| crystal | symmetry | case | method | calculated band gap [eV] |
|---|---|---|---|---|
| Rb2HOCl | P21/m | (100) surface, 12.5 Å film | sX-LDA | 4.39 |
| BiAu3Mg2 | P4/mmm, no. 123 | - | DFT-LDA | 0.00 |